DFT results

Crystal & Space group & Functional & Result \\
\hline
Fr$_{2}$AuO$_{2}$ & I4/mmm & r2SCAN+rVV10 & net spin moment 0.20 μB per atom \\
Rb$_{2}$Ac$_{2}$PaSe$_{6}$ & C2/m & r2SCAN+rVV10 & Pa spin moment magnitude (with SOC) 0.89 μ_B; net spin moment μ$_{S}$ from a spin-orbit calculation 0.93 μB per formula unit \\
BaIn$_{2}$PaBr$_{8}$ & P2/m & r2SCAN+rVV10 & m*$_{DOS}$ (electrons) 7.3 m₀; effective density of states at the conduction band edge at 300 K 4.9e+20 per cm³; gap to the next-higher conduction band in the same spin channel 0.00 eV; exchange splitting between the conduction band minima of the two spin channels 0.49 eV; m$_{dh}$* 13 m₀; effective density of states in the valence band at 300 K 1.1e+21 per cm³ \\
LiMnAs$_{2}$O$_{7}$ & P1 & HSE & calculated band gap E$_{g}$ 2.83 eV \\
Sr$_{2}$CaPd$_{4}$Sn$_{3}$ & P$\bar{4}$m2 & r²SCAN & ⟨V$_{Bader}$⟩(Sr) 20.3 Å³; ⟨V$_{Bader}$⟩(Ca) 14.1 Å³; ⟨V$_{Bader}$⟩(Pd) 26.5 Å³; ⟨V$_{Bader}$⟩(Sn) 26.6 Å³ \\
NaTe$_{3}$ & P$\bar{3}$c1 & r2SCAN+rVV10 & cell volume per atom 32.0 A^3/atom \\
ZrVAl & Imma & r²SCAN & resistivity × MFP, worst axis 35.9 ×10⁻¹⁶ Ω m²; current spin polarization 8 % \\
Ge$_{2}$MoF$_{8}$ & P$\bar{1}$ & r2SCAN+U+rVV10 & second-order elastic constant C$_{11}$ 36.0 GPa; second-order elastic constant C$_{12}$ 14.3 GPa; second-order elastic constant C$_{13}$ 13.3 GPa; second-order elastic constant C$_{22}$ 47.9 GPa; second-order elastic constant C$_{23}$ 19.5 GPa; second-order elastic constant C$_{33}$ 47.8 GPa \\